Within r2SCAN, a V_Mg (q = 0) center in chalcopyrite MgSnAs2 (Mg-rich) is found to have an E_form of 3.84 eV.
Within r2SCAN, a V_N (q = 0) center in Ti4N5 in I4/m (N-rich) is found to have an E_form of 1.50 eV.
Within r2SCAN, a V_N (q = 0) center in Dy2Zr2N3 in C2/m (N-rich) is found to have an E_form of 4.60 eV.
A neutral O vacancy in Sr2Nb2O7 in Cmc21 (O-rich) was studied in r2SCAN, where its E_form equals 5.82 eV.